Computed values

hybrid DFT (HSE06) predicts that amorphous InGaZnO4 with one O atom replaced by N (averaged across sites) (remark: a learned potential made the glass; not checked against measurements, and a related check on crystals missed) has a ΔE for filling V_O with ½N2 (q = 0 → -1, E_F = E_CBM, negative if favorable) of 0.28 eV and a ΔE for filling V_O with ½N2 (q = +2 → -1, E_F = E_CBM, negative if favorable) of 0.17 eV. ωB97M-V//ωB97X-D3(BJ) predicts that the gas-phase reaction CH3C(O)OH + Si(OCH3)(OSiH3)3 → CH3OH + Si(OSiH3)3(OC(O)(CH3)) (second reactant: a molecular model of a methoxy group; surface modeled: silica) (remark: not checked against measurements) has an activation enthalpy at 298 K relative to the separated reactants on the singlet surface of 17.6 kJ/mol. RPBE//r2SCAN+rVV10 gives the reaction O-Zr(NMe2)3* + H → O-Zr(NMe2)2* + HNMe2 (ligand's removal by a hydrogen atom; following O-H* + Zr(NMe2)4 → O-Zr(NMe2)3* + HNMe2; the grafted Zr is bonded to one O and one OH of the surface) on α-cristobalite SiO2(101) with 4.9 single Si-OH groups per nm² (1.63 nm² surface cell) (remark: not checked against measurements; other bonds change too) an energy of the separated products relative to the separated reactants of -1.21 eV, a reaction energy from separated reactants to adsorbed products, before desorption of -1.29 eV and a desorption energy of the gaseous product of 0.08 eV. hybrid DFT (HSE06) gives Se_{O} in monoclinic hafnia (P21/c, no. 14) (most stable configuration of each charge state) (remark: not checked against measurements) a (+2/0) level relative to the valence band maximum of 2.28 eV, a pressure coefficient of the (+2/0) charge transition level with respect to the valence band edge of -10 meV/GPa and a pressure coefficient of E_C − ε(+2/0) of 10 meV/GPa. transition-state theory on r2SCAN+rVV10 predicts that (cyclopentadienyl)tris(dimethylamido)hafnium adsorbed on a full inhibitor layer of methanethiol (bound by MeSH → CH3S* + ½ H2; 6.3 per nm²) on bare Ru(0001) (1.57 nm² cell) (remark: not checked against measurements; with estimated vibrations) has a common logarithm of k_des in s⁻¹ for the molecularly adsorbed species leaving intact at 150 °C of 12.1. PBE0-D3(BJ)//ωB97X-D3(BJ) predicts that the gas-phase reaction e + OsF → Os⁺ + F + 2e (remark: not checked against measurements; includes a large, rough spin-orbit shift) has a thermodynamic threshold energy at 0 K of 12.62 eV. HSE06 on r2SCAN+rVV10 geometries gives Mg on the Al site at the 180° domain boundary on the (10-10) plane in wurtzite AlN (zigzag polarity inversion boundary (IDB*), -2% biaxial strain normal to [0001], defect charge -1 e, one defect for every 92 Å² of boundary) (remark: not checked against measurements; a deeper place may be missing; uncorrected for its images' field, which can attract the wall) a defect–wall interaction energy, with attraction counted as positive of 0.049 eV. rev-vdW-DF2 predicts that AlCl3 adsorbed on the Cl-precovered Al-terminated θ-CuAl2(001) surface (8.2 Cl atoms/nm²) (surface cell area 1.46 nm²) (remark: the surface itself rearranges; the layer rearranges into a higher form than its reference, and a lower one may exist; an adsorbed state may be short-lived) has a shortest bond between an Al atom of the adsorbate and an Al atom of the surface of 2.59 angstrom, a d(Cl_ads–Al_surf), shortest of 2.40 angstrom and a d_max(Al-Cl) within the adsorbate of 2.29 angstrom. r2SCAN-D4//ωB97X-D3(BJ) predicts that the appearance of Br⁺ from gaseous GeBrI2 under electron impact (co-products: GeI2 + 2 e⁻) (remark: not checked against measurements) has a thermodynamic threshold energy at 0 K of 13.68 eV. rev-vdW-DF2//r2SCAN+rVV10 gives the reaction Hf(NEtMe)4 → C12H31HfN4* + H* (by C-H scission; Hf(NEtMe)4 = tetrakis(ethylmethylamido)hafnium) at a full inhibitor layer of 3-hexyne (bound by hexyne → C6H9* + ½ H2; 2.7 per nm²) on clean copper (111) surface (1.48 nm² supercell) (remark: not checked against measurements; a product has no bond to the surface, and might desorb; the inhibitors move aside, over an unknown barrier) a ΔE_rxn (separated reactants → adsorbed products) of 0.76 eV. r2SCAN on HSE06 geometries gives the N_{i}–F_{C} complex in 4H-silicon carbide (4H polytype, charge +1, spin 1/2, on the hexagonal site of C, about Cs symmetry, nucleus: N with 3 Si at 1.78 to 1.86 Å and 1 F at 1.96 Å, part of the defect and with the most spin) (remark: a lower, rearranged state exists; in a test radical the isotropic part was over 25% off the all-electron value) a ¹⁴N Fermi contact hyperfine constant of 55.3 MHz and a dipolar hyperfine coupling T of ¹⁴N (A∥ = A_iso + 2T) of 36.7 MHz. HSE06-D3(BJ)//r2SCAN+rVV10 gives the etch step (*Si)GeH3 → *SiH + GeH2(g) (GeH2 leaving) on Si(111), with one H on each top Si atom (1.15 nm² cell) (remark: r2SCAN+rVV10 missed its lab check on desorption) an energy change of reaction through to fully separated products of 2.34 eV.